Simulation summary

Task: estimate the PBEsol result for VTiCN in R3m (-2% uniaxial strain along [1-100]).
Answer: density of states within about 0.2 eV of the Fermi level 0.397 states/eV per atom, mean Fermi velocity 4.429 10⁵ m/s, energy relative to the unstrained cell 5.866 meV/atom and uniaxial stress, positive in tension -10.31 GPa

Task: estimate the rev-vdW-DF2 result for an ultrathin sheet of HfSnS3Se.
Answer: density of states within about 0.2 eV of the Fermi level 0.100 states/eV per atom

Task: estimate the PBE+D3(BJ) result for tantalum diselenide in P63/mmc.
Answer: density of states within about 0.2 eV of the Fermi level 0.814 states/eV per atom

Q: What does r2SCAN give for Pt3PdGe2Si2 in Pm (uniaxially strained by -0.8% along [001])?
A: The density of states within about 0.2 eV of the Fermi level is 0.231 states/eV per atom, the energy relative to the unstrained cell is 0.523 meV/atom and the uniaxial stress, positive in tension is -1.295 GPa.